Calculations on AlNi2Co7 (space group P4/mmm) (double counting: fixed, bands: r2scan, kelvin: 600) with r2SCAN+DMFT at 600 K with a fixed double counting, paramagnetic yield a DMFT gap in the paramagnetic phase of 0.0 eV, a maximum persistent local magnetic moment along one axis in the paramagnetic state (DMFT) of 1.03 μ_B and a max. local √⟨m_z²⟩ (DMFT) of 1.66 μ_B.
With PBEsol+DMFT at 600 K with a fixed double counting, paramagnetic, we obtain for BaFeCo8Si4 (space group I4/mcm) (double counting: fixed, bands: pbesol, kelvin: 600) a DMFT gap in the paramagnetic phase of 0.0 eV, a m*/m_band (DMFT) of 1.76, a DMFT electronic specific heat coefficient per formula unit of 110.5 mJ/(mol K²), a maximum persistent local magnetic moment along one axis in the paramagnetic state (DMFT) of 0.79 μ_B and a max. local √⟨m_z²⟩ (DMFT) of 1.91 μ_B.